DFT results

At the rev-vdW-DF2 level, Au$_2$BaSnSr in No. 5 (remark: doubtful: it includes the strain energy of another functional's geometry) shows a formation energy referenced to the Immm phases of Ba$_2$Au$_2$Sn and Sr$_2$Au$_2$Sn of 10.89 meV/atom.